{"compound": "trigonal ordered Mg₀.₁₂₅Zn₀.₈₇₅O", "space_group": "P3m1", "method": "DFT-LDA", "electron band mass [m_e]": 0.19}
{"compound": "tetragonal Mo₅Ge₃", "space_group": "I4/mcm", "method": "HSEsol", "calculated band-gap energy [eV]": 0.0, "expt.": "band gap = 0 eV (metallic, no gap)"}
{"compound": "triclinic InSeO₃H", "space_group": "P-1", "system": "lattice fixed to that of InSeO₃F", "method": "r²SCAN", "remark": "doubtful", "mh* (harmonic average over directions) [m_e]": 1.552}
{"compound": "tetragonal NbRu₅C₄", "space_group": "P4/mmm", "method": "LAK", "remark": "doubtful", "mean density of states in a window of roughly ±0.2 eV centred on EF [states/eV per atom]": 0.616}
{"compound": "CrF5", "space_group": "C2/m", "method": "r2SCAN+D3(BJ)", "magnetic moment per atom [μ_B/atom]": 0.2}
{"compound": "monoclinic Fe₂Pt₃Pd₂", "space_group": "C2/m", "system": "moments aligned in the same direction", "method": "SCAN+rVV10", "maximum local spin moment [μ_B]": 3.257}
{"compound": "monoclinic ordered Hf₀.₅Zr₀.₅Si₂C₃", "space_group": "Cm", "system": "under biaxial strain of +1% in the (001) plane", "method": "GW (G0W0 from r2SCAN)", "calculated Eg (direct) [eV]": 0.996}
{"compound": "tetragonal ordered ZnS₀.₅Te₀.₅", "space_group": "I-42d", "method": "r2SCAN+rVV10", "formation energy [eV/atom]": -0.7}
{"compound": "rhombohedral Zr₂GaB", "space_group": "R-3m", "system": "under biaxial strain of +0.5% in the (11-20) plane", "method": "SevenNet-l3i5 (machine-learned potential)", "strain-induced change in total energy [meV/atom]": 0.413, "mean in-plane normal stress in the tension-positive convention [GPa]": 0.739}
{"compound": "trigonal BaTaCoO₆", "space_group": "P312", "system": "moments aligned in the same direction", "method": "N12", "maximum local spin moment [μ_B]": 1.066}
{"compound": "cubic MgZrRuRh", "space_group": "P-43m", "method": "r2SCAN+rVV10", "remark": "doubtful: it includes the strain energy of another functional's geometry", "ΔE relative to the F-43m configuration [meV/atom]": 8.751}
{"compound": "TaRh3", "space_group": "I4/mmm", "method": "MACE-MPA-0 (machine-learned potential)", "formation energy [eV/atom]": -0.5}
{"compound": "trigonal Hf₃SSe₃Te₂", "space_group": "P3m1", "method": "rev-vdW-DF2", "mean density of states in a window of roughly ±0.2 eV centred on EF [states/eV per atom]": 0.239}
{"compound": "orthorhombic Ti₂PtSiGe", "space_group": "Pmc2₁", "method": "r²SCAN", "atomic volume [Å3/atom]": 15}
{"compound": "monoclinic WOCl₂", "space_group": "C2/m", "system": "external pressure of 3 GPa", "method": "r2SCAN+rVV10", "atomic volume [Å3/atom]": 18}
{"compound": "monoclinic Sn₂BiScSe₂S₃", "space_group": "Cm", "system": "biaxially strained by +3.6% in the (001) plane, cell otherwise fixed", "method": "OFR2", "mh* (harmonic average over directions) [m_e]": 0.461}
{"compound": "orthorhombic Hf₃Sc₂In₃", "space_group": "Immm", "method": "GGA-PBEsol", "B0 [GPa]": 96}
{"compound": "hexagonal BaHgIn", "space_group": "P6₃/mmc", "method": "SCAN", "calculated band-gap energy [eV]": 0.0}
{"compound": "cubic ScIr₂Al", "space_group": "Fm-3m", "method": "HSE", "atomic volume [Å3/atom]": 15}
{"compound": "4H-Ge", "space_group": "P6₃/mmc", "system": "applied [11-20]–[1-100] shear of +3%", "method": "GFN1-xTB (tight binding)", "strain-induced change in total energy [meV/atom]": 2.263, "shear component of the stress tensor [GPa]": 0.982}
{"compound": "Fe3Pb4", "space_group": "C2/m", "method": "PET-OMat-S (machine-learned potential)", "formation energy [eV/atom]": 0.4}
{"compound": "tetragonal Cd₂AlO₄", "space_group": "I4/mmm", "method": "r2SCAN-L", "remark": "doubtful: it includes the strain energy of another functional's geometry", "formation energy [eV/atom]": -1.7}
{"compound": "rhombohedral Co₂AgSn₄", "space_group": "R-3m", "method": "DFT-LDA", "formation energy [eV/atom]": -0.1}
{"compound": "Y6As5S", "space_group": "C2/m", "system": "+3% biaxial strain in the (001) plane, other dimensions held", "method": "SCAN+rVV10", "mean density of states in a window of roughly ±0.4 eV centred on EF [states/eV per atom]": 0.175}